Computed values

With DFT-HSE06, we obtain for CsKRb₂Li₄Te₄ (space group I4mm) (+1.5% isotropic strain within the (001) plane) a calculated energy gap of 3.1 eV.